Simulation summary

When the tungsten–vacancy pair (VRh–WRh) in elemental rhodium (Rh) (in the lowest-lying minimum on its diffusion path) is calculated with r2SCAN meta-GGA (remark: a rival form or path lies close; the same calculation in PBEsol missed its lab check), the V_rel is -3.0 Å3.
We ran TASK on r²SCAN geometries on R3m-phase InGaZnO4 doped on the Zn site at Y/(Y + Zn) = 25 at.% (3.1×10²¹ Y atoms/cm³) (crystal with separate Ga and Zn layers, neutral dopants in a periodic supercell, undoped r2SCAN lattice parameters, without SOC) (remark: not checked against measurements) and found that its Fermi energy referenced to the CBM (RBA, dopant-free host, same electron density) is 1.899 eV and its g(EF) of the undoped host in the rigid-band model at equal electron concentration is 3.3e+21 per eV per cm³.
We ran r²SCAN-D4//ωB97X-D3(BJ) on the gas-phase dissociative ionization e⁻ + GeCl3(acac) → GeCl3⁺ + acac + 2 e⁻ (acac: acetylacetonato) (remark: not checked against measurements) and found that its thermochemical threshold at 0 K is 11.45 eV.
We ran HSE06 on r²SCAN geometries on an O atom (neighbours Zn at 1.91 Å (which has 4 O), In at 2.07 Å (4 O), In at 2.20 Å (5 O); 2.87 Å from the defect) at an O vacancy (charge 0; the missing O was bonded to 3 In; nearest metals In at 1.8 Å, In at 1.9 Å, In at 2.3 Å, Ga at 3.2 Å and Zn at 3.6 Å) in amorphous InGaZnO4 of low density (4.75 g/cm³) (remark: such values missed their lab check; a learned potential made the glass) and found that its NQCC C_Q for ¹⁷O is 5.04 MHz and its EFG tensor asymmetry is 0.61.
We ran r²SCAN+rVV10 on Au_3 cluster adsorbed on Ag(111) (lowest-energy non-flat-lying structure) and found that its minimum Au-Au interatomic distance in the cluster is 2.62 Å, its shortest distance to a surface Ag atom is 2.69 Å, its Bader charge transfer from the cluster to the support (positive when the cluster loses electrons) is -0.52 e, its total Hirshfeld spin moment of the cluster is 0.0 μ_B and its adhesion energy from a single-point free-cluster reference at the supported geometry (positive if bound) is 5.01 eV.
We ran transition-state theory on optB88-vdW//r²SCAN+rVV10 on the reaction HfCp(NMe2)3 → Hf(NMe2)3* + C5H5* (HfCp(NMe2)3 = (cyclopentadienyl)tris(dimethylamido)hafnium) on clean molybdenum (110) surface (at a gas pressure of 10 Pa, in a 1.12 nm² simulation cell) (remark: r2SCAN+rVV10 missed its lab check on sticking probabilities; a higher saddle may lie on the way; crowded by its periodic images; the saddle covers only part of the step; with estimated vibrations) and found that its base-10 logarithm of the unimolecular rate constant from the adsorbed state in s⁻¹ at 250 °C is 4.9.
When a silicon substitutional on sulfur (SiS) in wurtzite cadmium monosulfide (space group P6_3mc) (at the chemical-potential limit giving the lowest formation energy, Δμ(Si) = 0 eV, Δμ(S) = -1.57 eV (elemental references)) is calculated with r²SCAN+rVV10 with HSE06 band edges (remark: not checked against measurements), the formation energy E_f of the defect with charge +3 for a Fermi level at the top of the valence band is 0.35 eV, the formation energy E_f of the defect with charge +2 for a Fermi level at the top of the valence band is 0.94 eV, the formation energy E_f of the defect with charge +1 for a Fermi level at the top of the valence band is 1.94 eV, the formation energy E_f of the defect with charge 0 for a Fermi level at the top of the valence band is 2.95 eV, the formation energy E_f of the defect with charge -1 for a Fermi level at the top of the valence band is 4.46 eV and the formation energy E_f of the defect with charge -2 for a Fermi level at the top of the valence band is 6.69 eV.
When the isolated neutral H–Ag diatomic system (spin treatment: unrestricted, state: lowest found) is calculated with scalar-relativistic r²SCAN, the expectation value of the S² operator with the atoms 1.2 Å apart is 0.00 and the expectation value of the S² operator with the atoms 1.3 Å apart is 0.00.